Formula & Case & Functional & Remark & Stable defect charge at E_F − E_V = 0, with E_V that of a-In2O3 [e] \\
\hline
O vacancy with added NH near the interface of amorphous HfO2 on amorphous In2O3 & 2.4 Å deep in a-In2O3, measured from interface 1 & r2SCAN meta-GGA & one site in one model; shallow levels aren't counted; the passivant doesn't stay bonded at the defect; the defect moves or rebonds away from this site; includes a wider rearrangement of the stack; a more oxidized form may be more stable & 6 \\